1. gaseous BH(NHMe)2, name: bis(methylamino)borane: binary-encounter-Bethe (BEB) theory on G0W0 levels//ωB97X-D3(BJ) (remark: not checked against measurements) E(σ_max) for electron-impact ionization 74 eV
2. gaseous GeF4(thf), name: tetrafluoro(tetrahydrofuran)germanium: binary-encounter-Bethe (BEB) theory on G0W0 levels//ωB97X-D3(BJ) (remark: not checked against measurements) E(σ_max) for electron-impact ionization 95 eV
3. gaseous AlH3(NEtMe2), name: (ethyldimethylamine)trihydridoaluminium (DMEAA): binary-encounter-Bethe (BEB) theory on G0W0 levels//ωB97X-D3(BJ) (remark: not checked against measurements) E(σ_max) for electron-impact ionization 69 eV
4. gaseous SiH3(CF3), name: (trifluoromethyl)silane: binary-encounter-Bethe (BEB) theory on G0W0 levels//ωB97X-D3(BJ) (remark: not checked against measurements) E(σ_max) for electron-impact ionization 94 eV
5. gaseous Te(tBu)F, name: (tert-butyl)fluorotellurium: binary-encounter-Bethe (BEB) theory on G0W0 levels//ωB97X-D3(BJ) (remark: not checked against measurements) E(σ_max) for electron-impact ionization 72 eV
6. gaseous P(OH), name: hydroxophosphorus: binary-encounter-Bethe (BEB) theory on G0W0 levels//ωB97X-D3(BJ) (remark: not checked against measurements) E(σ_max) for electron-impact ionization 70 eV
7. gaseous ZnPh2, name: diphenylzinc: binary-encounter-Bethe (BEB) theory on G0W0 levels//ωB97X-D3(BJ) (remark: not checked against measurements) E(σ_max) for electron-impact ionization 73 eV